Computed values

With r2SCAN, we obtain for BiGa2Al(BO3)4 [C2, no. 5] (at 300 K) a median mean free path of heat carriers of 20 nm, a median heat-carrier speed of 2.7 km s⁻¹ and a κ-weighted median phonon relaxation time of 9.6 ps.
With r2SCAN+U, we obtain for K4MnMo4O15 [P-3, no. 147] (at 300 K) a median mean free path of heat carriers of 13 nm, a median heat-carrier speed of 2.0 km s⁻¹ and a κ-weighted median phonon relaxation time of 4.5 ps.
With r2SCAN, we obtain for Sc(TeO3)F [Pnna, no. 52] (at 600 K) a median mean free path of heat carriers of 3.0 nm, a median heat-carrier speed of 2.2 km s⁻¹ and a κ-weighted median phonon relaxation time of 1.5 ps.
With r2SCAN, we obtain for CaAl2Si2O8 [P-3c1, no. 165] (at 600 K) a median mean free path of heat carriers of 11 nm, a median heat-carrier speed of 3.5 km s⁻¹ and a κ-weighted median phonon relaxation time of 3.4 ps.
With r2SCAN+rVV10, we obtain for Sr4AsPBr2 [P2/m, no. 10] (at 600 K) a median mean free path of heat carriers of 6.9 nm, a median heat-carrier speed of 1.8 km s⁻¹ and a κ-weighted median phonon relaxation time of 3.3 ps.
Calculations on Na2Pd3O4 [Immm, no. 71] (at 600 K) with r2SCAN yield a median mean free path of heat carriers of 18 nm, a median heat-carrier speed of 3.0 km s⁻¹ and a κ-weighted median phonon relaxation time of 5.6 ps.
With r2SCAN, we obtain for Y2SiO4S [Pbcm, no. 57] (at 600 K) a median mean free path of heat carriers of 6.4 nm, a median heat-carrier speed of 3.1 km s⁻¹ and a κ-weighted median phonon relaxation time of 2.2 ps.
Calculations on Y2AgAuO4 [P-6m2] (at 600 K) with r2SCAN yield a median mean free path of heat carriers of 19 nm, a median heat-carrier speed of 2.8 km s⁻¹ and a κ-weighted median phonon relaxation time of 8.0 ps.
With r2SCAN, we obtain for Li2SiO3 [Cmc21, no. 36] (at 600 K) a median mean free path of heat carriers of 15 nm, a median heat-carrier speed of 4.2 km s⁻¹ and a κ-weighted median phonon relaxation time of 3.3 ps.
Calculations on NbV2O6 [P1, no. 1] (at 300 K) with r2SCAN+U yield a median mean free path of heat carriers of 40 nm, a median heat-carrier speed of 3.7 km s⁻¹ and a κ-weighted median phonon relaxation time of 9.8 ps.
Calculations on Sr6Ni5O15 [R32] (at 300 K) with r2SCAN+U yield a median mean free path of heat carriers of 21 nm, a median heat-carrier speed of 2.8 km s⁻¹ and a κ-weighted median phonon relaxation time of 6.5 ps.
With r2SCAN, we obtain for NbFeSb half-Heusler (at 600 K) a median mean free path of heat carriers of 24 nm, a median heat-carrier speed of 3.1 km s⁻¹ and a κ-weighted median phonon relaxation time of 6.9 ps.
With r2SCAN, we obtain for Al(TeO3)F [P21/c, no. 14] (at 600 K) a median mean free path of heat carriers of 22 nm, a median heat-carrier speed of 2.9 km s⁻¹ and a κ-weighted median phonon relaxation time of 7.0 ps.
With r2SCAN, we obtain for SmSnF7 [P21/c, no. 14] (at 600 K) a median mean free path of heat carriers of 10 nm, a median heat-carrier speed of 2.7 km s⁻¹ and a κ-weighted median phonon relaxation time of 3.8 ps.
Calculations on ScAsO4 [Cmcm] (at 300 K) with r2SCAN yield a median mean free path of heat carriers of 32 nm, a median heat-carrier speed of 3.2 km s⁻¹ and a κ-weighted median phonon relaxation time of 9.2 ps.
With r2SCAN, we obtain for BaNi2S4 [P21/m, no. 11] (at 300 K) a median mean free path of heat carriers of 42 nm, a median heat-carrier speed of 2.2 km s⁻¹ and a κ-weighted median phonon relaxation time of 17 ps.
With r2SCAN+U, we obtain for LiMnVF6 [P321, no. 150] (at 300 K) a median mean free path of heat carriers of 21 nm, a median heat-carrier speed of 3.0 km s⁻¹ and a κ-weighted median phonon relaxation time of 6.1 ps.
Calculations on CuCrSbO6 [P42nm, no. 102] (at 600 K) with r2SCAN+U yield a median mean free path of heat carriers of 18 nm, a median heat-carrier speed of 3.8 km s⁻¹ and a κ-weighted median phonon relaxation time of 4.2 ps.
With r2SCAN+rVV10, we obtain for WMo3Te2Se2S4 [P3m1] (at 600 K) a median mean free path of heat carriers of 75 nm, a median heat-carrier speed of 2.8 km s⁻¹ and a κ-weighted median phonon relaxation time of 18 ps.
Calculations on SrCu2O3 [Cmmm, no. 65] (at 600 K) with r2SCAN yield a median mean free path of heat carriers of 7.8 nm, a median heat-carrier speed of 3.2 km s⁻¹ and a κ-weighted median phonon relaxation time of 2.6 ps.
With r2SCAN, we obtain for Rb2ScSi4O10F [I4/m, no. 87] (at 600 K) a median mean free path of heat carriers of 0.77 nm, a median heat-carrier speed of 2.1 km s⁻¹ and a κ-weighted median phonon relaxation time of 0.40 ps.
With r2SCAN+rVV10, we obtain for Ga3AlSb4 [P-43m, no. 215] (at 300 K) a median mean free path of heat carriers of 940 nm, a median heat-carrier speed of 2.4 km s⁻¹ and a κ-weighted median phonon relaxation time of 460 ps.
Calculations on 2H-SnS2 [P-3m1, no. 164] (at 600 K) with r2SCAN+rVV10 yield a median mean free path of heat carriers of 29 nm, a median heat-carrier speed of 3.1 km s⁻¹ and a κ-weighted median phonon relaxation time of 7.8 ps.
Calculations on Na4BaCl6 [Cmcm, no. 63] (at 300 K) with r2SCAN+rVV10 yield a median mean free path of heat carriers of 4.9 nm, a median heat-carrier speed of 1.8 km s⁻¹ and a κ-weighted median phonon relaxation time of 3.2 ps.
Calculations on SrCo2(AsO4)2 [P-1, no. 2] (at 300 K) with r2SCAN+U yield a median mean free path of heat carriers of 12 nm, a median heat-carrier speed of 2.6 km s⁻¹ and a κ-weighted median phonon relaxation time of 3.9 ps.
Calculations on LaOS [Cmce] (at 600 K) with r2SCAN yield a median mean free path of heat carriers of 13 nm, a median heat-carrier speed of 2.8 km s⁻¹ and a κ-weighted median phonon relaxation time of 4.9 ps.
With r2SCAN, we obtain for KV5S8 [Cm, no. 8] (at 300 K) a median mean free path of heat carriers of 30 nm, a median heat-carrier speed of 3.0 km s⁻¹ and a κ-weighted median phonon relaxation time of 9.0 ps.
With r2SCAN, we obtain for RhSnS [P21/c, no. 14] (at 600 K) a median mean free path of heat carriers of 59 nm, a median heat-carrier speed of 2.8 km s⁻¹ and a κ-weighted median phonon relaxation time of 18 ps.
With r2SCAN, we obtain for Ca2GaGeN [P21/m, no. 11] (at 600 K) a median mean free path of heat carriers of 20 nm, a median heat-carrier speed of 2.9 km s⁻¹ and a κ-weighted median phonon relaxation time of 6.0 ps.
With r2SCAN+U, we obtain for CaMnP2O7 [P-1] (at 300 K) a median mean free path of heat carriers of 7.7 nm, a median heat-carrier speed of 2.9 km s⁻¹ and a κ-weighted median phonon relaxation time of 2.5 ps.
With r2SCAN, we obtain for NaNd2IrO6 [P21/c, no. 14] (at 600 K) a median mean free path of heat carriers of 13 nm, a median heat-carrier speed of 2.4 km s⁻¹ and a κ-weighted median phonon relaxation time of 4.8 ps.
With r2SCAN+rVV10, we obtain for AuSbSe [Cm, no. 8] (at 300 K) a median mean free path of heat carriers of 28 nm, a median heat-carrier speed of 1.5 km s⁻¹ and a κ-weighted median phonon relaxation time of 18 ps.